Calculated properties

SrCa₂LaRu (space group P4/mmm) by r2SCAN meta-GGA -> first-neighbor distance r(La–Ru) 2.60 Å, first-neighbor distance r(Ca–Ru) 2.96 Å, first-neighbor distance r(Sr–Ca) 3.94 Å
Ba₂Mg₂Zn₃ (space group C2/m) by r2SCAN meta-GGA -> minimum Zn–Zn interatomic distance 2.56 Å, first-neighbor distance r(Mg–Zn) 2.92 Å, first-neighbor distance r(Ba–Zn) 3.40 Å
Co₆NiRh (space group P6̄m2) by r2SCAN meta-GGA -> minimum Co–Co interatomic distance 2.42 Å, first-neighbor distance r(Co–Ni) 2.50 Å, first-neighbor distance r(Co–Rh) 2.52 Å
La₄IrGe₃ (space group Pmm2) by r2SCAN meta-GGA -> first-neighbor distance r(Ir–Ge) 2.63 Å, minimum Ge–Ge interatomic distance 2.69 Å, first-neighbor distance r(La–Ir) 3.04 Å, first-neighbor distance r(La–Ge) 3.15 Å
Hf₄PdGa₃ (space group Pmm2) by r2SCAN meta-GGA -> minimum Ga–Ga interatomic distance 2.52 Å, first-neighbor distance r(Pd–Ga) 2.61 Å, first-neighbor distance r(Hf–Pd) 2.74 Å, first-neighbor distance r(Hf–Ga) 2.75 Å
Rb₃Sb₂I₆Cl₃ (space group P3̄m1) by r²SCAN+rVV10 -> first-neighbor distance r(Sb–Cl) 2.85 Å, first-neighbor distance r(Sb–I) 2.85 Å, first-neighbor distance r(Rb–Cl) 3.60 Å, first-neighbor distance r(Rb–I) 3.94 Å
ZrCoRhSn (space group F4̄3m) by r2SCAN meta-GGA -> first-neighbor distance r(Co–Sn) 2.78 Å, first-neighbor distance r(Zr–Co) 2.78 Å, first-neighbor distance r(Zr–Rh) 2.78 Å
Mg₄N₂S (space group Cmcm) by r2SCAN meta-GGA -> first-neighbor distance r(Mg–N) 2.06 Å, first-neighbor distance r(Mg–S) 2.48 Å
C₁₅H₁₁IO₂S (space group P1̄) by r²SCAN+rVV10 -> first-neighbor distance r(C–H) 1.08 Å, first-neighbor distance r(C–O) 1.37 Å, minimum C–C interatomic distance 1.38 Å, first-neighbor distance r(O–S) 1.50 Å, first-neighbor distance r(C–I) 2.10 Å
Ni12As5 (space group I4/m) by r2SCAN meta-GGA -> first-neighbor distance r(Ni–As) 2.31 Å
C₁₂H₁₃ClN₂O (space group Pmn2₁) by r²SCAN+rVV10 -> first-neighbor distance r(H–N) 1.06 Å, first-neighbor distance r(C–H) 1.08 Å, first-neighbor distance r(C–O) 1.22 Å, first-neighbor distance r(C–N) 1.34 Å, first-neighbor distance r(H–Cl) 1.96 Å
C16H14Cl2Mo2N6O5 (space group P-1) by r²SCAN+rVV10 -> first-neighbor distance r(N–H) 1.03 Å, first-neighbor distance r(C–H) 1.08 Å, minimum N–N interatomic distance 1.33 Å, first-neighbor distance r(C–N) 1.34 Å, first-neighbor distance r(Mo–O) 1.70 Å, first-neighbor distance r(Mo–Cl) 2.42 Å
PdAg₂Ga₈ (space group C2/m) by r2SCAN meta-GGA -> minimum Ga–Ga interatomic distance 2.52 Å, first-neighbor distance r(Pd–Ga) 2.53 Å, first-neighbor distance r(Ag–Ga) 2.66 Å
Li3Ce3NpS8 (space group R-3m) by r2SCAN meta-GGA -> first-neighbor distance r(Np–S) 2.70 Å, first-neighbor distance r(Li–S) 2.79 Å, first-neighbor distance r(Ce–S) 2.84 Å
MnFePd4Ga2 (space group P4/mmm) by r2SCAN meta-GGA -> first-neighbor distance r(Fe–Pd) 2.63 Å, first-neighbor distance r(Pd–Ga) 2.63 Å, first-neighbor distance r(Mn–Pd) 2.68 Å
β-RbCuC₂ by r2SCAN meta-GGA -> minimum C–C interatomic distance 1.25 Å, first-neighbor distance r(Cu–C) 1.83 Å, first-neighbor distance r(Rb–C) 3.24 Å
Fe₃O₂F₄ (space group Pm) by r²SCAN+U -> first-neighbor distance r(Fe–O) 1.84 Å, first-neighbor distance r(Fe–F) 1.96 Å
ZnIn₁₄Ga (space group Cmmm) by r2SCAN meta-GGA -> first-neighbor distance r(Zn–In) 3.06 Å, minimum In–In interatomic distance 3.16 Å, first-neighbor distance r(In–Ga) 3.17 Å
BaRhN (space group P4₂/mmc) by r2SCAN meta-GGA -> first-neighbor distance r(Rh–N) 1.90 Å, first-neighbor distance r(Ba–N) 2.86 Å
Sr4LaTe5 (space group I4/mmm) by r²SCAN+rVV10 -> first-neighbor distance r(La–Te) 3.27 Å, first-neighbor distance r(Sr–Te) 3.30 Å
Ca3Nb4O12F2 (space group R-3m) by r2SCAN meta-GGA -> first-neighbor distance r(Nb–O) 1.97 Å, first-neighbor distance r(Ca–F) 2.20 Å
FePdCu (space group P2₁/m) by r2SCAN meta-GGA -> minimum Cu–Cu interatomic distance 2.55 Å, first-neighbor distance r(Fe–Pd) 2.57 Å
NiSn₆Bi (space group C2/m) by r2SCAN meta-GGA -> first-neighbor distance r(Ni–Sn) 2.52 Å, minimum Sn–Sn interatomic distance 2.94 Å, first-neighbor distance r(Sn–Bi) 3.05 Å
Li2Cr2(HPO4)3(PO4) (space group P1) by r²SCAN+U -> first-neighbor distance r(H–O) 0.98 Å, first-neighbor distance r(P–O) 1.51 Å, first-neighbor distance r(Cr–O) 1.90 Å, first-neighbor distance r(Li–O) 1.91 Å
potassium peroxide (space group Cmce) by r2SCAN meta-GGA -> minimum O–O interatomic distance 1.51 Å, first-neighbor distance r(K–O) 2.67 Å
PmSmY₂N₄ (space group P2/m) by r2SCAN meta-GGA -> first-neighbor distance r(Y–N) 2.47 Å, first-neighbor distance r(Pm–N) 2.52 Å, first-neighbor distance r(Sm–N) 2.52 Å
EuRh₃C (space group Pm3̄m) by r2SCAN meta-GGA -> first-neighbor distance r(Rh–C) 2.09 Å, first-neighbor distance r(Eu–Rh) 2.96 Å
Ca₄Pd₃Ge (space group Pmm2) by r2SCAN meta-GGA -> first-neighbor distance r(Pd–Ge) 2.53 Å, minimum Pd–Pd interatomic distance 2.76 Å, first-neighbor distance r(Ca–Pd) 2.93 Å
Ca₆PS₄ (space group Cmcm) by r2SCAN meta-GGA -> first-neighbor distance r(Ca–S) 2.79 Å, first-neighbor distance r(Ca–P) 2.90 Å
PbCd₂F₈ (space group I4̄2m) by r2SCAN meta-GGA -> first-neighbor distance r(Pb–F) 2.07 Å, first-neighbor distance r(Cd–F) 2.17 Å
La₂Pd₆Si (space group Immm) by r2SCAN meta-GGA -> first-neighbor distance r(Pd–Si) 2.39 Å, first-neighbor distance r(La–Pd) 2.98 Å
Cs₂YNpSe₄ (space group P2/m) by r²SCAN+rVV10 -> first-neighbor distance r(Y–Se) 2.90 Å, first-neighbor distance r(Np–Se) 2.95 Å, first-neighbor distance r(Cs–Se) 3.56 Å